SiH₂I₂* → SiH₂I* + I* step on IrSi(011) with Si termination, axes b < a < c, and 19.1 Ir per nm² preadsorbed, 1.57 nm² surface supercell
functional: RPBE//rev-vdW-DF2
remark: the surface itself rearranges; the saddle is mainly another motion than the bond's breaking; the clean surface's value is doubtful
ΔETS relative to the clean surface (gas-phase reference for both): -0.49 eV

Bi4 adsorbed on clean wurtzite ZnO(101̄0), unreacted on the surface
functional: r²SCAN+rVV10
remark: this method missed its lab check
total energy difference, heaped or upright configuration minus flat-lying configuration: 0.15 eV

the reaction SiBr3N(CH3)2* → SiBr2N(CH3)2* + Br* on Si-terminated Mo5Si3(110)
functional: optB88-vdW//rev-vdW-DF2
remark: not checked against measurements
ΔrE for separately adsorbed species: -1.79 eV

m-zirconia, vanadium substituting for Zr, charge -1, spin 1, about C1 symmetry, nucleus: Zr with 7 O at 2.08 to 2.27 Å, 3.42 Å from the atom with the most spin
functional: r²SCAN on HSE06 geometries
remark: hardly checked against measurements for such a metal; the isotropic part is numerically unsure by about 3 MHz; the isotropic part lacks core polarization; in a test radical the isotropic part was over 25% off the all-electron value
⁹¹Zr isotropic hyperfine coupling constant: -2.25 MHz

tetragonal SrTiO3 (I4/mcm), Tc on Ti's site, charge -1, spin 1, about C2h symmetry, nucleus: O with 2 Ti at 1.92 to 1.98 Å and 3 Sr at 2.74 to 2.78 Å, 4.39 Å from the atom with the most spin, mean of 4 alike
functional: DFT-HSE06
remark: some of the distortion may be the host's own
isotropic hyperfine interaction with the oxygen-17 nucleus: -0.67 MHz
¹⁷O dipolar hyperfine coupling T (A∥ = a_iso + 2T): -0.36 MHz
quadrupolar coupling constant χ of oxygen-17: -1.10 MHz
quadrupolar asymmetry parameter ηQ: 0.10
∫(ρ↑ − ρ↓) dV over the atom's Voronoi cell: 0.001 electrons
p contribution to the site's PAW-sphere spin magnetisation: 0.004 electrons

amorphous In-Ga-O with In:Ga = 1:2, O atom (bonded to 1 In and 2 Ga at 1.85 to 2.16 Å), non-defective cell, melt-quench realization 5
functional: LAK on r²SCAN geometries
remark: such values missed their lab check; a learned potential made the glass
¹⁷O quadrupolar coupling constant C_Q: 5.16 MHz

amorphous In-Zn-O with In:Zn = 1:2, O atom (bonded to 4 Zn; 3.12 Å from the defect) at an O vacancy holding one H (charge -1; as H on metal; the missing O was bonded to 4 Zn; nearest metals Zn at 1.7 Å, Zn at 1.8 Å, Zn at 2.3 Å, Zn at 3.2 Å and Zn at 3.4 Å)
functional: LAK on r²SCAN geometries
remark: such values missed their lab check; a learned potential made the glass; it may ionize in a larger cell; metals trap two of the electrons, and in HSE06 such forms are almost never as stable as charge +1; includes a lasting rearrangement of the glass
¹⁷O quadrupolar coupling constant C_Q: -2.03 MHz

the aqueous cleavage of the Si-N bond of SiF3-NHBH2 (a cluster model of SiBN) by HF, 3 further explicit waters, etchant at 1 mol/L, associative path
functional: ωB97M-V/SMD//B3LYP-D4
remark: this method missed its lab check; ωB97M-V's Si-N barriers are far below those from measured etch rates
Gibbs free energy barrier at 25 °C (largest rise from the reactants or any preceding minimum): 43.5 kJ mol⁻¹
log10 k (Eyring, per bond, k in s⁻¹, 25 °C, 1 M etchant): 5.2
log k2 (Eyring, per bond, k2 in M⁻¹ s⁻¹, 25 °C, infinite dilution): 5.2

shorted metal-ferroelectric-metal structure of Pca2_1 HfO₂(001) with Ti-terminated TiN(111) as top and bottom electrodes, 8 cation planes thick, rock-salt TiN strained to fit the film, abrupt single-domain model, polarization counted from cubic fluorite, with 1/2 O removed and 1/2 N added for each outermost cation at its top interface, polarized away from the top interface
functional: PBEsol on r²SCAN+rVV10 geometries
remark: not checked against measurements
internal electric field along the film normal (positive along the polarization): -1.4 MV/cm

Ta (P42/mnm), interstitial He, most stable site, He next to 4 Ta
functional: DFT-r2SCAN
remark: rough, from a coarse k-mesh
relaxation volume ΔV_rel: 5.4 Å^3

α-alumina (No. 167), C substituting for O (CO), spin state with total moment 1 μB for defect charge +5 and 0 μB for defect charge +4, metastable form of the defect at charge +4
functional: DFT-r2SCAN
remark: it has rearranged away from the named sites; one charge is never the lowest (negative U); the same atoms are lower as another defect; an unsure charge correction; one charge would lose its carrier to a band; from an extrapolated curve; such values missed their lab check
energy released on relaxing charge state +5 from the equilibrium geometry of charge state +4 to its own: 1.73 eV
Huang-Rhys parameter for charge state +5, from the relaxed geometry of charge state +4: 31

gaseous AlC8H22N3 in the saturated vapor over solid Al2(NHtBu)2(NMe2)4, molecular crystal, space group P21/c, 2 formula units per primitive cell
functional: rev-vdW-DF2
remark: this method missed its lab check on differences between like compounds; melting and decomposition are ignored; this method overstates metal-organics' vapor pressures, on average over tenfold; this functional's sublimation energies depend on the pseudopotentials
mole fraction x at the 1 Torr vapor-pressure temperature: 1.4e-06